Calculated properties

compound & space group & system & functional & remark & result \\
\hline
cubic Y₂O₃ & - & Si-on-Y substitution adjacent to a Si-on-Y substitution, charge +1, spin 1/2, on the Y site with 6 O at a mean 2.28 Å and the Y site with 6 O at a mean 2.28 Å, about C1 symmetry, nucleus: O with 1 Si at 1.66 Å and 3 Y at 2.56 to 2.81 Å, 2.56 Å from the atom with the most spin & HSE06 & this charge is never the stable one & a_iso(¹⁷O) -31.4 MHz; ¹⁷O anisotropic HFCC A_aniso (A∥ = A_iso + 2A_aniso) -1.42 MHz; ¹⁷O NQCC -3.96 MHz; quadrupolar asymmetry parameter ηQ 0.40; N↑ − N↓ in the atom's Voronoi cell 0.048 electrons; s-orbital spin population in the atom's PAW sphere 0.003 electrons \\
3C-SiC & F-43m & Au on Si's site, net spin 2 μB at charge -1 and 1 μB at charge -2 & HSE06 & the spin is unsure & generalized coordinate change ΔQ, charge states -1/-2 0.92 amu^½ Å; largest atom displacement on changing charge state, -1/-2 0.05 Å \\
anatase TiO₂ & - & Au interstitial defect, in the most stable geometry along its diffusion pathway & PBEsol & not checked against measurements & relaxation volume for q = +1, EF at the VBM 11.5 Å^3; ΔV_rel (q = +1, EF = EC) 10.3 Å^3 \\
HfO₂/SiO₂/(001) Si heterostructure & - & Si atom (bonded to 1 O at 1.67 Å, 1 N at 1.71 Å and 2 Si at 2.30 to 2.32 Å; bonded to the added N; 0.7 Å into the Si from the Si/SiO2 interface at the channel's upper face) at a Si dangling bond (backed by two Si and one O) with added NH2 (charge 0; 0.2 Å into the amorphous SiO2 from the Si/SiO2 interface at the channel's upper face) in a stack & PBEsol ΔSCF on HSE06 geometries & atoms' shifts narrowly missed their lab check; one small model of the interface; the frozen core made Si's shifts 12% too large in test molecules & XPS binding-energy shift of Si 2p from the same atom's defect-free value 0.12 eV; Si 2p core-level shift in the initial-state approximation, with respect to the same atom in the absence of the defect 0.08 eV; screening part of the defect-induced Si 2p core-level shift (same atom, with vs. without the defect) 0.04 eV \\
a single Mg adatom at an A step (with a square microfacet) of Ag(111) & - & - & RPBE & the same calculation in r2SCAN+rVV10 missed its lab check on metal adatoms & E_ads(step foot) relative to the gas-phase atom (negative = exothermic) -1.469 eV \\
NH₂OH binding to [Ga(NH₂OH)₂(H₂O)₄]³⁺ in water (giving [Ga(NH₂OH)₃(H₂O)₃]³⁺ + H₂O) & - & ligand, in any protonation state: hydroxylamine & ωB97M-V/C-PCM//B3LYP-D4 with no outer waters & the same calculation in ωB97M-V/SMD missed its lab check & base-10 logarithm of the binding constant K at 25 °C 6.1 \\
gaseous GeF2(OH) & - & name: difluoro(hydroxo)germanium & binary-encounter-Bethe (BEB) theory on G0W0 levels//ωB97X-D3(BJ) & not checked against measurements & electron-impact TICS at 12 eV 0.0588 Å²; electron-impact TICS at 15 eV 0.300 Å²; electron-impact TICS at 20 eV 1.51 Å²; electron-impact TICS at 30 eV 3.74 Å²; electron-impact TICS at 50 eV 5.98 Å²; electron-impact TICS at 70 eV 6.82 Å² \\
clean (2×2)-reconstructed InN(0001) with indium adatoms & - & reaction Al(CH3)3(g) → Al(CH3)2* + CH3* (dissociative adsorption; Al(CH3)2 goes to the In rest atom and CH3 to the In adatom) at an adatom and the nearest rest atom (bare In and bare In), periodic surface cell, 1.30 nm² & HSE06-D3(BJ)//r²SCAN+rVV10 & not checked against measurements & pre-reaction adsorption energy, negative when bound -1.52 eV; reaction energy with the separated reactants as the zero of energy, to the product -1.36 eV \\
O vacancy near the a-SiO₂/monolayer-MoS₂ interface & - & a-SiO₂ side, 4.0 Å from interface 2, site with 2 Si nearest neighbors & HSE06+D3(BJ) & one site in one model; one charge is only metastable; this method missed its lab check & (+2/0) charge transition level above the VBM of amorphous SiO₂ 2.41 eV; energy from the +2/0 transition level up to the amorphous SiO₂ CBM 5.07 eV; trap level Et(+1/0) measured from EV of the MoS₂ monolayer -0.55 eV; (+1/0) defect level below EC of 1L MoS₂ 2.67 eV; (+1/0) charge transition level above the VBM of amorphous SiO₂ 2.20 eV; energy from the +1/0 transition level up to the amorphous SiO₂ CBM 5.27 eV \\
silylation channel of the gas-phase Ti(CH₃)Cl₃ + SiH₂Cl₂ reaction leading to Ti(SiHCl₂)Cl₃ + CH₄ & - & - & ωB97X-D3(BJ) & - & r(Ti–Si) for the bond formed in the first product 2.50 Å; Mayer bond order of the new Ti-Si bond in the first product 0.93; Hirshfeld atomic charge of titanium in product 1 0.35 e; r_H–C (new bond in product 2) 1.10 Å; Mayer's bond order for the new hydrogen-carbon bond in the second-listed product 1.00 \\
clean Al(111) & - & band of the skeletal bend at N bonded to Al, two C and Hf (mixed with the rock of CH3 bonded to N; the higher in wavenumber of 2 such; one mode per cell) at the reacting site after the step Hf(NMe2)4 → Hf(NMe2)3* + NMe2*, supercell cross-section 1.1 nm² & r²SCAN+rVV10 & the product may have lower forms & share of the assigned vibration in the band 41 % \\
ZnTe & - & Si-on-Te substitution, charge state -2 & r2SCAN & - & distance of the silicon atom from its nominal lattice position 0.00 Å \\
Ru2Al3 & I4/mmm & Au migration by the vacancy mechanism, on Ru's site, paired with a vacancy of Ru & r2SCAN & not checked against measurements & solute–vacancy binding energy (positive = attractive) 0.29 eV \\
bare, unpassivated NiSi(010) (space group No. 62, Pnma setting, b shortest) & - & Si atom (bonded to 2 H and 2 N, and to 2 Ni of the surface) of intact adsorbed SiH2(NEt2)2, at a coverage of 0.44/nm² & r²SCAN on r²SCAN+rVV10 geometries & the thin slab distorts; the surface is metastable, as it has a lower form & ground-state partial charge on Si from Bader analysis 2.41 e; q_Bader(Si) with the core hole (hole charge included) 1.51 e; Bader electrons gained by the adsorbate upon core-hole creation (overestimates the charge transfer) 0.95 \\
cubic BaF₂ & Fm-3m, No. 225 & cleavage fracture on (100) planes, fluorite type, stepped separation surface, surface cell 4.38 × 8.76 Å & PBEsol on rescaled r²SCAN geometries & not checked against measurements & relaxed W_sep (two-surface total, lowest-energy r2SCAN geometry found) 1.216 J/m² \\
gaseous HfCl4(NCMe) & - & name: (acetonitrile)tetrachlorohafnium & ωB97M-V//ωB97X-D3(BJ) & - & r.m.s. radius of the captured electron's orbital in the anion after structural rearrangement 1.9 Å \\
wurtzite ZnO with Ca on 8.33% of the cation sites & - & (0001) film at 0% biaxial strain, one quasi-random Zn44Ca4O48 cell & PBEsol & the same calculation in HSE06 missed its lab check & calculated band gap (counting any defect levels) 0.97 eV \\
O vacancy with added 2 Cl near the interface of SiO2 on Si(001) (model 2) & - & 0.8 angstroms inside the silicon from interface 1 & HSE06 & one site in one model; one charge is only metastable; includes a wider rearrangement of the stack; this method missed its lab check & defect level (+2/0) above EV of silicon -0.87 eV; defect level (+1/0) above EV of silicon -1.87 eV; defect level (0/-1) above EV of silicon 2.72 eV \\
hydroxylated (111) surface of bixbyite-type In₂O₃, bearing 3.4 bridging OH groups per square nanometre & - & reaction O-H* + InCl3 → O-InCl2* + HCl (first ligand exchange), periodic surface cell, 1.78 nm² & rev-vdW-DF2//r²SCAN+rVV10 & not checked against measurements & pre-reaction adsorption energy, negative when bound -2.26 eV; energy of reaction between isolated reactants and isolated products -0.27 eV; overall reaction energy at the best site found, separated reactants to separated products -0.60 eV; energy of reaction from isolated reactants to adsorbed products, before any product desorbs -0.69 eV; energy cost of desorbing the gaseous product from the surface 0.42 eV \\
H₃O⁺-assisted hydrolysis of Si(OSiH₃)F₂–OSiH₃ (a cluster mimicking SiO₂) at the Si–O bond in water & - & 4 additional explicit water molecules, 1 M etchant, associative mechanism & ωB97M-V/C-PCM//B3LYP-D4 & this method missed its lab check; probably too high, as the hydronium must stay beside the bond & G_rel of the reactant complex (RC) at 25 °C, with the infinitely separated reactants set to zero 35.7 kJ/mol; activation free energy from the separated reactants to the first transition state (Si–O bond formation) at 25 °C 72.5 kJ/mol; G_rel of the 1st intermediate (adduct, T = 25 °C, referenced to separated reactants) 67.0 kJ/mol; G_rel of the 2nd TS (2 H transfers, T = 25 °C, zero at isolated reactants) 78.7 kJ/mol; ΔG of the second intermediate vs. separated reactants (adduct, 25 °C) 67.6 kJ/mol; free energy of the third transition state (Si-O bond breaking) with respect to the isolated reactants at 25 °C 70.1 kJ/mol \\
freestanding HfO₂ membrane with (101) faces and 6 cation layers, derived from the tetragonal P42/nmc polymorph & - & indexed on a 3.6 × 3.6 × 5.2 Å cell, with 2 H2O taken up on each face, doped with 2 Y for Hf and 1 O vacancy per 45 Å² cell, dopants in the outermost cation layer at the face with the lower vacuum level before doping & r²SCAN+rVV10 & not checked against measurements; includes the doped film's leaving its phase; sensitive to the arrangement of H & vacuum-level offset relative to its undoped value (high-E_vac face minus low-E_vac face, labelled prior to doping) 3.15 eV \\
α-cristobalite SiO2(101) with 4.9 single silanols per nm² & - & reaction La-O-H* + SiH(NMe2)3 → La-O-SiH(NMe2)2* + HNMe2 (next cycle's ligand exchange; following O-H* + LaCp3 → O-La(C5H5)2* + CpH and then O-La(C5H5)2* + H2O → O-La(C5H5)(OH)* + CpH and then O-La(C5H5)(OH)* + H2O → O-La(OH)2* + CpH; the grafted La is bonded to two O and two OH of the surface), 1.63 nm² cell & transition-state theory on HSE06-D3(BJ)//r²SCAN+rVV10 & r2SCAN+rVV10 missed its lab check on barriers; a higher saddle may lie on the way; the reference surface relaxed to a lower form; the starting fragment isn't quite the equation's & lg(k/s⁻¹) for passage over the barrier from the adsorbed state at 100 °C 4.6; lg(k/s⁻¹) for passage over the barrier from the adsorbed state at 200 °C 6.3; lg(k/s⁻¹) for passage over the barrier from the adsorbed state at 300 °C 7.4; lg(k/s⁻¹) for passage over the barrier from the adsorbed state at 400 °C 8.2 \\
o-Hf₀.₅Zr₀.₅O₂(100)/a-SiO₂ heterostructure & - & Hf atom (bonded to 5 O at 1.94 to 2.16 Å; 2.3 Å from the defect's centre; 1.0 Å into the orthorhombic Hf0.5Zr0.5O2 from the interface) at an O vacancy (charge +2; 0.6 Å into the amorphous SiO2 from the interface) in a stack & PBEsol ΔSCF on HSE06 geometries & atoms' shifts narrowly missed their lab check; one small model of the interface; the alloy is an ordered stand-in; includes a wider rearrangement of the stack; atoms move off their sites; the frozen core made Hf's shifts 21% too large in test molecules & XPS binding-energy shift of Hf 4f from the same atom's defect-free value 0.06 eV; Hf 4f core-level shift in the initial-state approximation, with respect to the same atom in the absence of the defect 0.03 eV; screening part of the defect-induced Hf 4f core-level shift (same atom, with vs. without the defect) 0.03 eV \\
HfZrO₄ & Cmmm, No. 65 & Pt-on-Zr substitution & HSE06 & - & nearest-neighbour Pt–O distance, charge state -1 2.05 Å; Pt off-site displacement, q = -1 0.00 Å; nearest-neighbour Pt–O distance, charge state -2 2.06 Å; Pt off-site displacement, q = -2 0.00 Å; nearest-neighbour Pt–O distance, charge state -4 1.97 Å; Pt off-site displacement, q = -4 1.31 Å \\